Calculated properties

crystal; space group; theory; incompressibility [GPa]; lab value
Pt₃NiSi₄; Cm, monoclinic; PET-OMat-S (machine-learned potential); 170; -
Hf₂CoNi₂PtSi₄; Cm, monoclinic; PET-OMat-S (machine-learned potential); 177; -
LuB₂C₂; P4/mbm, tetragonal; PBEsol; 194; -
Lu2AlGaO6; R3; r2SCAN; 164; -
cadmium(II) telluride; -; PBE+D3; 40; bulk modulus = 42 GPa (cubic ZnS type, mean cation polyhedral modulus, equals crystal's by symmetry)
Bi₄AsTe₃SeBr; Cm, monoclinic; PET-OMat-S+D3(BJ) (machine-learned potential); 34; -
FeTeS; P2₁/c, monoclinic; PBE; 111; -
WGeSi; I4mm; PET-MAD-S 1.6 (machine-learned potential); 189; -
PdPt3; Pm-3m; PBEsol; 269; -
Bi₃SbS₃Te₃; Cm, monoclinic; PET-OMat-S (machine-learned potential); 13; -
Al₄Sb₃As; P4̄3m, cubic; r2SCAN; 60; -
CaCdF₄; Pmmn, orthorhombic; PBEsol+D3; 95; -
K₂Pb₂Si₂O₇; P3̄, trigonal; PBE; 40; -
Si₃Ge₂C₃; Fmm2, orthorhombic; PET-OMat-S (machine-learned potential); 148; -
ZrWC; P3m1, trigonal; PBE; 219; -
CsRbSBr₃I₃; R3m, rhombohedral; PET-MAD-S 1.6 (machine-learned potential); 11; -
AlInGa₂Sb₄; P4̄2m, tetragonal; PET-OMAD-S (machine-learned potential); 48; -
ZnCdGa4O8; F-43m; GFN1-xTB (tight binding); 87; -
Zn3Pb; Pm-3m; PBEsol; 58; -
BeZn3S3Se; R3m; PBEsol; 79; -
Hf2CN; P4/mmm; PET-OMAD-S (machine-learned potential); 246; -
SnSiO₄; I4₁/amd, tetragonal; PBE; 186; -
ZnCd4SSe2Te2; Cm; PET-OMat-S (machine-learned potential); 43; -
Sb₂SeSI₂; Pmc2₁, orthorhombic; SevenNet-0+D3(BJ) (machine-learned potential); 20; -